Simulation summary

KPF6 [R-3, no. 148], O_{F}, 4.17% O / DFT (PBEsol) / total spin magnetic moment of the cell: 1 μB / largest single-site spin moment (m_max): 0.694 μB
Rb3RhH6 [Fm-3m], Sr substituting for Rb (6-fold site), 1 in 12 / hybrid DFT (HSE06) (remark: doubtful) / total spin magnetic moment of the cell: 0.000 μB / largest single-site spin moment (m_max): 0.000 μB